Computed values

RPBE on rescaled r²SCAN geometries predicts that one additional N atom incorporated in an amorphous Ta50Si20N30 matrix (one simulation cell, preferred (lowest-energy) site, with Ta at 2.08, 2.09, 2.12, 2.14, 2.15 Å, ZPE neglected) (remark: not checked against measurements; a learned potential made the glass) has a solution energy at the most stable site (per atom, from N2 gas) of -1.06 eV.

RPBE on rescaled r²SCAN geometries predicts that one additional He atom incorporated in an amorphous TaN matrix (averaged over structural models, ZPE neglected) (remark: not checked against measurements; a learned potential made the glass) has a solution energy at the most stable site (per atom, from He gas) of 0.89 eV.

RPBE on rescaled r²SCAN geometries gives one additional B atom incorporated in an amorphous Ti60Ni40 matrix (in one cell, at the most stable site, with nearby atoms Ni 2.12, Ni 2.17, Ti 2.32, Ti 2.39, Ti 2.44, Ti 2.45, Ti 2.53, Ti 2.56, Ti 2.59 Å away, without zero-point energy) (remark: not checked against measurements; a most stable site has a host atom moved to another place, and a lower one may have been missed; a learned potential made the glass) a solution energy at the most stable site (per atom, from α-rhombohedral B) of -1.55 eV.

r²SCAN gives an extra C atom in amorphous Ru72B28 (mean over cells, without zero-point energy) (remark: not checked against measurements; a site's energy may be too low, if the glass itself settled; a most stable site has a host atom moved to another place, and a lower one may have been missed; a learned potential made the glass) a solution energy at the most stable site (per atom, from diamond) of 0.30 eV.

r²SCAN gives one additional F atom incorporated in an amorphous Al60Ti40 matrix (averaged over structural models, ZPE neglected) (remark: not checked against measurements; a learned potential made the glass) a solution energy at the most stable site (per atom, from F2 gas) of -3.76 eV.

r²SCAN gives one additional Cl atom incorporated in an amorphous TiSi matrix (averaged over structural models, ZPE neglected) (remark: not checked against measurements; a site's energy may be too low, if the glass itself settled; a most stable site has a host atom moved to another place, and a lower one may have been missed; a learned potential made the glass) a solution energy at the most stable site (per atom, from Cl2 gas) of -0.50 eV.

RPBE on rescaled r²SCAN geometries gives one additional He atom incorporated in an amorphous WN matrix (in one cell, at the most stable site, with nearby atoms N 2.18, N 2.20, N 2.40, W 2.68, W 2.81, W 2.93, W 3.00, W 3.01, W 3.07, W 3.10, W 3.28, W 3.40 Å away, without zero-point energy) (remark: not checked against measurements; a learned potential made the glass) a solution energy at the most stable site (per atom, from He gas) of 1.02 eV.